## substrate-free HfO2 film with a thickness of 6 cation layers, cut parallel to the (001) plane of the polar Pca21 crystal, polar axis c, 1×2 cell, with 2 × (OH⁻ added on the positive face and H⁺ added on the negative face), doped with 1 Y for Hf and 1 interstitial H per 52 Å² cell, dopants in the middle layers
PBEsol on r2SCAN+rVV10 geometries results
remark: not checked against measurements; includes a rearrangement of a face
E_sol relative to bixbyite Y2O3 and H2O (taken up) and monoclinic HfO2 (given off): -0.308 eV per Y